First-principles data

| compound | space group | case | functional | remark | result |
|---|---|---|---|---|---|
| Pt-Cu-Zn compound Pt6Cu2Zn | Fmmm | - | DFT (r2SCAN) | - | electronic density of states near the Fermi level (within about 0.4 eV) 0.831 states/eV per atom |
| indium telluride In2Te | C2/m | (001) slab, 6.2 Å thick film | optPBE-vdW | - | computed VBM–CBM gap 0.00 eV |
| HfS | I41md | (100) surface, 11.8 Å film | hybrid DFT (HSE06) | - | computed VBM–CBM gap 0.30 eV |
| La-Sc-Ti-Ir compound LaScTiIr2 | I-4m2 | (100) slab, 8.5 Å thick film | DFT (r2SCAN) | - | mean NN distance 2.597 Å; film thickness t from the outermost nuclear positions 7.043 Å; smallest interatomic separation 2.391 Å |
| Fe-Ga compound Fe5Ga3 | Cmmm | - | DFT (r2SCAN) | - | E_f -0.09 eV/atom |
| titanium tantalum nickel silicide TiTaNi2Si2 | Amm2 | - | DFT-LDA | - | electronic density of states near the Fermi level (within about 0.2 eV) 0.641 states/eV per atom |
| yttrium scandium indium nitride YSc2In3N6 | P4/mmm | neutral Sc-site vacancy, 48-atom supercell | DFT (r2SCAN) | doubtful: the moment doesn't fit the electron count, so bands are partly filled on this k-mesh | cell spin magnetic moment 2.556 μ_B; max. atomic spin moment m_s 0.233 μ_B |
| Ti-Rh compound TiRh8 | - | film, in (110) orientation,, film thickness ~11 Å, {100}-oriented with respect to the parent cubic axes, Pt in place of the outermost Rh | hybrid DFT (HSE06) | - | electronic density of states near the Fermi level (within about 0.2 eV) 0.648 states/eV per atom |
| Hf2Ti6C5 | Cm | neutral Ti vacancy (site 3 of 4), 26-atom cell, from the pure elements | DFT (r2SCAN) | - | formation enthalpy 6.03 eV |
| Ga6AlP3As4 | Cm | - | hybrid DFT (HSE06) | - | computed widest band gap in the vicinity of the Fermi level 1.809 eV; computed electronic gap between occupied and empty levels 1.809 eV |
| ordered In0.125Ga0.875As0.125P0.875 | Pm | dopants on mutually distant sites | hybrid DFT (HSE06) | doubtful: the cells may differ in a second way, such as a distortion that only some of them made, so their differences needn't come from the stated change | binding energy E_b of the defect pair (negative for attraction) 0.092 eV |
| Ba-Pd-Ag-Zn compound BaPdAgZn | R3m | (11-20) slab, 11.2 Å thick film | r²SCAN+D3(BJ)-ATM | - | electron work function 3.03 eV |